Simulation summary

Re2PCl13 (No. 11) by r²SCAN+rVV10 → spin-spiral energy gain over the lowest collinear state 0.0 meV per magnetic atom, departure from collinearity between the closest mutually rotated neighbouring moments in the spiral 0.00 °, magnitude of the spin-spiral wave vector q 0 ° per nm
CuCoCr2Te6 (P3m1) by r²SCAN+rVV10 → formation energy -0.30 eV atom⁻¹
intermetallic BaMg3Cd2Bi4 (No. 164) by r2SCAN → volume per atom 31.2 Å³ per atom
MnTi2O6 (I41/amd) by HSE06 → volume per atom 10.9 Å³ per atom
NiAgPS4 (No. 33) by r²SCAN+rVV10 → magnetic moment 0.00 Bohr magnetons per atom
scandium oxide (Sc3O5) (No. 12) by r2SCAN → volume per atom 11.1 Å³ per atom
copper oxide (CuO) (No. 131) by r²SCAN+rVV10 → magnetic moment 0.00 Bohr magnetons per atom
bismuth magnesium telluride (Bi2Mg8Te5) (No. 5), carriers: holes by PBEsol, with HSE06's band energies → hole mobility along the highest-mobility axis (full matrix elements) 29 cm² V⁻¹ s⁻¹, hole weighted mobility μ_w (mobility × DOS mass^(3/2)) 22 cm² V⁻¹ s⁻¹, hole transport lifetime τ_tr 15 fs, abs(S) at n_h = 10¹⁸ cm⁻³ (same model) 490 μV K⁻¹, density of states effective mass m*_d of holes from HSE06 bands 1.15 m_e